DFT results

Y2O3 (No. 206), bixbyite-type, [110] tensile loading, all other stress components relaxed | r2SCAN | strain energy at 1% tensile strain 0.8 meV per atom | strain energy at 2.5% tensile strain 5.0 meV per atom | strain energy at 5% tensile strain 19.2 meV per atom | strain energy at 7.5% tensile strain 41.4 meV per atom | strain energy at 10% tensile strain 70.4 meV per atom | strain energy at 12.5% tensile strain 104.9 meV per atom
bare monoclinic HfO2(-111), surface Hf atom (bonded to 6 O, and to Br of the adsorbate; 1.3 Å below the adsorbate-free surface's top heavy atom; one of 2 alike) beside reacted Br2 (split into Br (on Hf) and Br (on O)), coverage 0.76 per nm² | PBEsol ΔSCF on r²SCAN+rVV10 geometries (remark: its lab check passed, but had no case like this; its calibration, in a metal, may not carry over; other products may be lower; less sure for a transition metal in a compound) | Hf 4f7/2 BE (vs. E_vac of the adsorbate-free surface, one-point calibration to experiment) 21.33 eV
AlCo (No. 221), Br diffusing interstitially | RPBE on rescaled r²SCAN geometries (remark: not checked against measurements; run without spin, though r2SCAN would give the crystal moments; the small cell strains the interstitial, raising its energy; the small cell strains the saddle, raising its energy) | 3D migration energy barrier E_m without zero-point correction 0.43 eV | 3D diffusion barrier with r2SCAN zero-point correction 0.42 eV
alpha-Al2O3 (No. 167), Te(O), M_tot = 0 μ_B at q = +2, M_tot = 1 μ_B at q = +1 | HSE06 (remark: such values missed their lab check) | PL band width W(0 K) for electron capture by the +2 state 0.76 eV | full width at half maximum of the emission band at 0 K for hole capture at charge +1 0.68 eV
low quartz (SiO2), B(Si)–Na(i) pair, charge -1, spin 1/2, about C1 symmetry, nucleus: O with 2 Si at 1.61 to 1.71 Å, 1.71 Å from the atom with the most spin | HSE06 (remark: this charge is never the stable one) | p-orbital spin population in the atom's PAW sphere 0.099 electrons
Si3Ge (P-4m2) with V on 6.25% of the Ge sites (7.5×10²⁰ cm⁻³), ordered alloy, periodic array of neutral dopants, at the undoped r2SCAN lattice, no spin-orbit coupling | r2SCAN (remark: not checked against measurements) | mean energy of the majority-spin V d level in the conduction band relative to the VBM 1.22 eV | bottom edge of the V d level (majority spin) in the CB relative to the VBM 0.99 eV | majority-spin V d CB resonance, upper edge above E_v 1.69 eV | filling fraction of the majority-spin V d state in the conduction band 0.0 % | share on V of the majority-spin V d level in the conduction band 46 %
Tl-doped InGaZnO4 (R3m, 6.25% of Ga sites, 7.7×10²⁰ cm⁻³), crystalline, Ga and Zn in distinct layers, ordered neutral dopants, lattice constants fixed at pristine r2SCAN values, SOC neglected | r2SCAN (remark: not checked against measurements) | zone-folding-corrected conduction-band group velocity relative to the undoped band's, at the Fermi level that one electron per dopant would give 0.97 | spectral weight of the unfolded conduction band at the level corresponding to one electron per dopant 83 % | Tl character of the conduction band at the Fermi level corresponding to one electron per dopant 11 % | contribution of the replaced host atom to the conduction band before doping, at the Fermi level for one electron per dopant 1.0 %
wurtzite GaN, Cd(Ga)–Mg(Ga) pair, charge 0, spin 1, about Cs symmetry, nucleus: Cd with 4 N at 2.12 to 2.21 Å, part of the defect, 2.21 Å from the atom with the most spin | PBEsol on HSE06 geometries | atomic spin population (Voronoi partitioning) 0.073 electrons
bond scission of adsorbed BBr2 that gives BBr* and Br* on molybdenum (111) | optB88-vdW//rev-vdW-DF2 (remark: the same calculation in rev-vdW-DF2 missed its lab check; no saddle was found on the path; a reactant or product has no intact minimum; further bonds break past the saddle) | proposed-path barrier height above the adsorbed initial state 0.00 eV
isolated Nb atom adsorbed on the basal plane of single-layer 1T-HfS2 | r²SCAN+rVV10 | shortest distance to an S atom at the most stable adsorption site 2.37 angstrom | vertical distance above the outermost atom of the clean surface, at the minimum-energy site 0.88 angstrom | Bader charge at the most stable site 1.04 e | unsigned Hirshfeld spin moment of the adatom in its ground-state adsorption site 0.58 Bohr magnetons
Ga on As's site near the interface of Al2O3 on As-terminated GaAs(001), 1.5 Å into the GaAs from interface 2, the lower As-terminated (001) face of GaAs against Al2O3, at a site bonded to 1 Al + 1 As + 2 Ga | HSE06 (remark: one site in one model; a metastable level; includes a wider rearrangement of the stack; not converged with the cell's size; this method missed its lab check) | Franck–Condon (vertical) charge transition level, +1 → 0, above the GaAs valence band edge 0.67 eV | E(q = 0, geometry of q = +1) − E(q = 0, relaxed geometry) 0.33 eV | Franck–Condon (vertical) charge transition level, 0 → +1, above the GaAs valence band edge 0.07 eV | E(q = +1, geometry of q = 0) − E(q = +1, relaxed geometry) 0.27 eV | configuration coordinate displacement ΔQ for the +1/0 transition 3.9 amu^½ Å
reaction Ni(dmap)2* → Ni(dmap)* + dmap* on Ni/Si-terminated NiSi(111) precovered with 2.6 N(CH3)2 per nm², 1.54 nm² cell, dmap: 1-dimethylamino-2-propoxide | harmonic transition-state theory on rev-vdW-DF2 (remark: this method missed its lab check on clean surfaces' barriers; the layer rearranges into a higher form than its reference, and a lower one may exist; any barrier to entering the layer is left out; may be too fast, as any rise to the separated fragments isn't counted) | log10(reaction probability per collision from the gas) at 300 °C, site blocking by the layer ignored 0.0
KNbO3 (perovskite), film, (110) orientation, +2% biaxial strain, space group No. 8 (Cm), pseudocubic axes a ≤ b, monodomain, T = 0 K, strain clamped | LDA (remark: the same calculation in r2SCAN+rVV10 missed its lab check; functionals disagree over twofold along one direction; functionals give different space groups; the cell is polar, so this may be a frozen ferroelectric's response; one mode may be slightly unstable) | lowest principal static k-value 24.3 | intermediate principal static dielectric constant 83.0 | largest principal component of the total (electronic + ionic) static dielectric tensor 90.9
a single Co adatom on Ta(110) with Ag in a quarter of its top layer | r²SCAN+rVV10 (remark: functionals disagree on its spin; the added element's arrangement is assumed) | d_TS(ad–Ta), shortest, lowest-barrier hop 2.40 angstrom | height h at the TS of the most favorable hop, above the top atom of the clean surface 1.84 angstrom | net Bader charge at the saddle point of the lowest-energy hopping path -0.17 e | Hirshfeld spin moment (absolute value) of the diffusing adatom at the top of the lowest hopping barrier 2.01 Bohr magnetons
silicon-rich a-SiN:H ([H] = 13 at.%, cell composition Si52N56H16), reaction Si-H + NH3 → Si-NH2 + H2 of one molecule with one Si-H bond, r(Si–H) = 1.49 Å, one bond selected for low E_TS, attacked Si CN = 2 (H) + 2 (N), leaving H CN = 1 (Si) | r²SCAN on r²SCAN+rVV10 geometries (remark: barely checked against measurements; the glass is a bond-switching model; other bonds change too; probably about 0.2 eV too low, to judge by coupled cluster on molecules) | E_TS (vs. free gas + empty glass) 1.03 eV | activation barrier ΔE‡ referenced to the molecule's most stable precursor state at the bond 1.00 eV
amorphous oxide with a metal composition of In:Ga:Zn = 1:3:6, H atom (neighbours Zn at 1.64 Å (which has 3 O), Zn at 1.75 Å (3 O); nearest O at 2.68 and 2.70 Å) at an O vacancy holding one H (charge +1; as H on metal; the missing O was bonded to 1 Ga and 3 Zn; nearest metals Zn at 1.6 Å, Ga at 2.3 Å, Zn at 2.5 Å, Ga at 3.0 Å and Zn at 3.2 Å) | HSE06 on r²SCAN geometries (remark: such values missed their lab check, which had only other elements; a learned potential made the glass; the sign means little, as η is near 1) | C_Q(²H) 0.044 MHz | electric field gradient asymmetry parameter 0.91
periclase (MgO), Na(Mg)–V(O) pair, charge 0, spin 1/2, about C4v symmetry, nucleus: Na with 5 O at 2.21 to 2.22 Å, part of the defect, 4.27 Å from the atom with the most spin | r²SCAN on HSE06 geometries | sodium-23 electric quadrupole coupling constant eQV_zz/h 4.19 MHz | atomic spin population (Voronoi partitioning) 0.103 electrons
rutile SnO2, Cd(Sn), charge +1, spin 3/2, about C1 symmetry, nucleus: O with 2 Sn at 2.02 to 2.06 Å and 1 Cd at 2.14 Å, 2.76 Å from the atom with the most spin | HSE06 | p-orbital spin population in the atom's PAW sphere 0.180 electrons
V_O–N pair near the monoclinic HfO2(001)/amorphous SiO2 heterointerface, 2.5 Å from interface 1 in m-HfO2 | TASK (remark: one site in one model; a metastable level in HSE06; the same calculation in HSE06 missed its lab check) | defect level (+2/+1) measured from the valence band edge of monoclinic HfO2 1.33 eV | defect level (+1/0) measured from the valence band edge of monoclinic HfO2 1.67 eV | defect level (0/-1) measured from the valence band edge of monoclinic HfO2 0.92 eV
nitrogen interfacial diffusion at the coincidence-lattice interface of Mo(110) against Ti-terminated TiN(111), periodic interface cell with 14:13 surface cells, 0.8° between the lattices, TiN strain 0.2% × -2.7% | PBEsol (remark: the same calculation in r2SCAN missed its lab check; an idealized interface) | energy difference between substitutional N and the most stable state of N there 2.70 eV | relative stability of the N interstitial (energy above the lowest-energy N state there) 0.00 eV
CH3N(CH3)CH2CHCH2 adsorbed on Al/Cu-terminated θ-CuAl2(101) | optB88-vdW//rev-vdW-DF2 (remark: the same calculation in rev-vdW-DF2 missed its lab check) | chemisorption or physisorption energy (negative if bound) -1.50 eV | formation energy taking CH4(g), NH3(g) and H2(g) as reference states 3.80 eV
zinc-blende ZnS(110) with one H2S per top-layer Zn, one third dissociated to SH + H, C atom (in C2H6S; bonded to 2 H, C and S) of reacted EtSH (bonded to the surface, from which H2S came loose), coverage 0.82 × 10¹⁴ cm⁻² | r²SCAN ΔSCF on r²SCAN+rVV10 geometries (remark: its lab check passed, but had no case like this; the surface is metastable, as it has a lower form; other products may be lower) | C 1s BE (vs. E_vac of the adsorbate-free surface, one-point calibration to experiment) 290.42 eV
4H-SiC (P63mc), Mg on Si's site next to N on C's site, 4H polytype, charge +1, spin 1, on the hexagonal site of C and the quasi-cubic site of Si, about Cs symmetry, nucleus: N with 3 Si at 1.83 Å and 1 Mg at 2.04 Å, part of the defect, 3.48 Å from the atom with the most spin | HSE06 | ¹⁴N principal hyperfine coupling constant (smallest in magnitude) -0.41 MHz | intermediate-magnitude principal value of the ¹⁴N hyperfine tensor -0.44 MHz | largest-magnitude principal value of the ¹⁴N hyperfine tensor -0.83 MHz | core contribution to A_iso(¹⁴N) -0.15 MHz
Ni(PF3)4* → Ni(PF3)3* + PF3* on the (110) face of NiAl, Al/Ni-terminated, with 7.3 CH3 nm⁻² preadsorbed, in-plane cell area 1.64 nm² | rev-vdW-DF2 | transition-state Ni–P bond length for the bond being broken 3.34 angstrom | imaginary frequency of the transition state (magnitude, rigid slab) 39 cm^-1 | Bader charge on the adsorbate in the transition state (net) -0.12 e | zero-point energy correction to the forward activation energy -0.06 eV